Simulation summary

Within PBEsol, monoclinic Cd2 Mg1 Se3 (C2, no. 5) (remark: doubtful: a label or description may not fit the structure that was computed) is found to have a ΔH_mix relative to CdSe (P3121) and MgSe (P3121) of 42.45 meV per atom.